First-principles data

When trigonal Ta₂Nb₂CN [P3m1] (-2% biaxial strain parallel to (11-20)) is calculated with r2SCAN, the lattice constant a is 3.082 Å, the lattice constant c is 9.597 Å, the density is 11.87 g/cm³, the mean distance to the nearest neighbour is 2.141 Å, the shortest distance from C to its first shell of neighbours is 2.148 Å and the longest distance from C to its first shell of neighbours is 2.195 Å.